DFT results

Formula, Symmetry, System, Method, Remark, Result
As3Ga5N2, Imm2, -, r2SCAN, without LO-TO splitting, maximum zone-center phonon frequency (no LO-TO splitting) 565 cm^-1
AgHg2InSe4, I-42m, (001)-plane biaxial strain: -3%, HISS, -, volume per atom 27.7 Å³ per atom
SiGe, P4322, "+2.4% uniaxial strain along [001], other dimensions held", r2SCAN, -, E(ε) − E(0) 5.355 meV/atom; tension-positive uniaxial stress 3.484 GPa
AuH5K2, I4mm, -, PBEsol+D3, -, stiffness matrix element C13 11.64 GPa; stiffness matrix element C33 26.31 GPa; stiffness matrix element C44 8.89 GPa; Poisson's ratio (Voigt–Reuss–Hill average) 0.288; polycrystalline longitudinal sound velocity 2.745 km s⁻¹; transverse elastic wave velocity in the polycrystal 1.498 km s⁻¹
Ni5Sc, F-43m, -, r2SCAN-L, -, D(E) averaged from about 0.2 eV below to about 0.2 eV above E_F 1.435 states/eV per atom
TaRu2In, Fm-3m, -, r2SCAN, -, softest optical mode frequency at q = 0 (negative if unstable) 142.9 cm^-1
ordered In0.25Ga0.25Al0.5Sb0.5As0.5, Cm, +3.6% uniaxial deformation along [010], PBEsol, -, E(ε) − E(0) 7.995 meV/atom; tension-positive uniaxial stress 2.582 GPa
BiO4Sc, P2/c, -, r2SCAN, -, formation energy -2.14 eV per atom
La2SbSe, R-3m, -, r2SCAN, -, formation energy -1.90 eV per atom
ordered InP0.4As0.4Sb0.2, Cm, -0.8% uniaxial deformation along [100], GFN1-xTB (tight binding), -, E(ε) − E(0) 0.306 meV/atom; tension-positive uniaxial stress -0.432 GPa
tI16-B2CO, -, at 2.5 GPa, r2SCAN, -, volume per atom 6.4 Å³ per atom
AgBiCd, P6_3mc, -, PBEsol, -, calculated density 9.589 g/cm^3; average distance from each atom to its closest neighbor 2.861 Å; unit-cell parameter a 4.549 Å; unit-cell parameter c 8.297 Å; mean distance between the cadmium site and the 14 closest atoms 3.503 Å
Au4H4Se3S, Cm, -, rVV10, -, K_0 21 GPa
CsRbSe, P4_2/mmc, -, HSE06, -, volume per atom 47.3 Å³ per atom
AsBa4BiO8, Cmmm, -, SevenNet-0+D3(BJ) (machine-learned potential), -, G_Hill 42.54 GPa; VRH Young's modulus 110.6 GPa; Poisson's ratio (Voigt–Reuss–Hill average) 0.300; polycrystalline longitudinal sound velocity 4.710 km s⁻¹; transverse elastic wave velocity in the polycrystal 2.519 km s⁻¹; Debye temperature (elastic) 325.7 K
ordered Mg0.8Zn0.2S0.2Se0.8, R3m, -, MACE-MPA-0 (machine-learned potential), without LO-TO splitting, maximum zone-center phonon frequency (no LO-TO splitting) 359 cm^-1
HgMg2MnTe4, P3m1, lattice fixed to that of Mg2CdHgTe4, r2SCAN, -, softest optical mode frequency at q = 0 (negative if unstable) 22.81 cm^-1
PdAl2, Fm-3m, "+3.6% biaxial strain in the (001) plane, other dimensions held", r2SCAN, without LO-TO splitting, maximum zone-center phonon frequency (no LO-TO splitting) 264 cm^-1
chalcopyrite copper gallium sulfide, -, -, LDA, -, formation energy -0.70 eV per atom
montroydite (mercuric oxide), -, sheared by +3.38% between the [100] and [001] axes, HSE06+D3, -, E(ε) − E(0) 0.460 meV/atom; stress in shear 0.265 GPa
Cu2In2MgS5, Cm, (010)-plane biaxial strain: +3%, HSE03, -, theoretical smallest valence-to-conduction band gap at the same k-point 0.896 eV; E(ε) − E(0) 13.66 meV/atom; ⟨σ_∥⟩ (tension positive) 3.260 GPa
rock-salt barium telluride, -, (001)-plane biaxial strain: -0.75%, LDA, -, E(ε) − E(0) 1.496 meV/atom; ⟨σ_∥⟩ (tension positive) -0.825 GPa
copper molybdate-III, P-1, -4.5% biaxial (010) strain at constant perpendicular cell length, r2SCAN, not the ground state; doubtful: two programs disagree under PBEsol, total magnetic moment per atom 0.17 μB/atom
ordered Sn0.1Si0.3Ge0.6, Cm, at 8 GPa, r2SCAN, -, theoretical smallest valence-to-conduction band gap at the same k-point 0.663 eV